Calculated properties

[r2SCAN+rVV10] trigonal Sn3Nb2SSe9 (P3m1, No. 156): density of electronic states g(E) within roughly 0.4 eV on either side of the Fermi level = 0.281 states/eV per atom
[HSE06 hybrid DFT] monoclinic Ge2MnSe4 (C2/m, No. 12), magnetic configuration: parallel: calculated VBM–CBM gap = 0.00 eV
[HSE12] cubic Pt2Nb (Fd-3m, No. 227): Poisson's ratio from the Hill-averaged bulk and shear moduli = 0.327, speed of sound (longitudinal, polycrystalline) = 5.029 km s⁻¹, shear sound speed (polycrystalline) = 2.547 km s⁻¹, elastic Debye temperature θ_D = 335.7 K
[BEEF-vdW] Ca2Ta2Ni11Pd (I4/mmm) (remark: doubtful: it includes the strain energy of another functional's geometry): formation enthalpy = -0.14 eV/atom